KPtPb2Bi in Cmcm, non-spin-polarized by r2SCAN -> crystallographic density Dx 9.13 g/cc, cohesive energy 3.19 eV atom⁻¹, density of states at the Fermi level 0.519 per eV per atom
Li2MnSn in F-43m by r2SCAN -> formation enthalpy -0.32 eV atom⁻¹
RbBa2LuSi2O8 in C2/c by r2SCAN -> magnetic moment per atom 0.00 μB/atom
CsLa2Te3 in R3m by r2SCAN -> calculated bandgap energy 0.00 eV
ordered Na0.5Li0.5Hg in Cmcm by PBEsol -> temperature coefficient of resistivity (TCR) due to electron-phonon scattering at 300 K 0.34 % per K
TbZn in Pm-3m by PBEsol -> PBEsol orientation-averaged coefficient of linear thermal expansion α at 300 K in the full quasiharmonic approximation 13.1 10⁻⁶/K, PBEsol magnitude of the thermal pressure coefficient αK_T at T = 300 K 2.40 MPa/K
Rb2KAs in Fm-3m by r2SCAN, of the electrons alone, at long wavelengths -> birefringence Δn 0.000, refractive index n 2.420
BaGa2Ge2 in I4/mmm by linear response in PBEsol -> electron-phonon coupling constant λ 1.08